Na2PbTcF8 (P2/m) by r2SCAN shifted to the HSE06 gap => refractive index at long wavelengths 1.61, electronic permittivity 2.60, refractive index at 589 nm 1.64, birefringence at long wavelengths 0.059, birefringence at 589 nm 0.069, Abbe number 33
Cs2P3Se6 (#14) by r2SCAN+rVV10 shifted to the HSE06 gap => refractive index at long wavelengths 2.35, electronic permittivity 5.51, refractive index at 589 nm 2.57, birefringence at long wavelengths 0.158, birefringence at 589 nm 0.214, onset of direct absorption at 1 per μm 2.47 eV
Ba2NpO6Pb (#12) by r2SCAN shifted to the HSE06 gap => refractive index at long wavelengths 2.25, electronic permittivity 5.05, refractive index at 589 nm 2.37, birefringence at long wavelengths 0.025, birefringence at 589 nm 0.027, Abbe number 12
RbSrLaBr6 (P-31c) by r2SCAN+rVV10 shifted to the HSE06 gap => refractive index at long wavelengths 1.68, electronic permittivity 2.81, refractive index at 589 nm 1.70, birefringence at long wavelengths 0.016, birefringence at 589 nm 0.017, Abbe number 36